HISS run on C dangling bond (backed by three Si) with added OH near the interface of Al2O3 on 4H-SiC(0001), 4H-SiC(0001̄) C-face/Al₂O₃, interface no. 2, 1.0 Å on the semiconductor side (remark: one site in one model; the site was built around H, so may be tight; a lower structure may be missing; its depth differs with its charge; not checked against measurements) finished: binding energy (positive if bound) relative to a free OH radical (charge 0 before and after) = 3.56 eV, binding energy (positive if bound) relative to a free OH radical (Fermi level at the VBM of 4H-SiC) = 3.56 eV
HISS run on OH-treated Ga dangling bond (N3 back-bonded) near the SiO₂/Al₀.₂₅Ga₀.₇₅N interface on the polar faces, interface 1: metal-face Al₀.₂₅Ga₀.₇₅N(0001)/SiO₂, 0.5 Å into Al₀.₂₅Ga₀.₇₅N (remark: one site in one model; the site was built around H, so may be tight; a lower structure may be missing; the passivant also bonds to other atoms; not checked against measurements) finished: binding energy (positive if bound) relative to a free OH radical (charge 0 before and after) = 5.38 eV, binding energy (positive if bound) relative to a free OH radical (Fermi level at the VBM of Al0.25Ga0.75N) = 1.77 eV, binding energy (positive if bound) relative to a free OH radical (Fermi level at mid-gap of Al0.25Ga0.75N) = 4.07 eV, binding energy (positive if bound) relative to a free OH radical (Fermi level at the CBM of Al0.25Ga0.75N) = 5.04 eV